DFT results

## Nd5As2O10Cl (C2/m)
r²SCAN+rVV10 results
formation energy from the elements: -3.11 eV/atom